DFT results

| Formula | Space group | Functional | Result |
|---|---|---|---|
| GaNbO4 | I-4 | r2SCAN meta-GGA | formation energy per atom -2.4 eV atom⁻¹ |
| In2Ga3P4As | R3m | HSE12s | theoretical lowest direct bandgap 1.091 eV; hole effective mass m_h* harmonically averaged over directions 0.248 m_e |